Calculated properties

[DFT-PBEsol] Ge2IrLaSi (1 0 0) surface (I4mm), 4.4 Å film: work function = 4.26 eV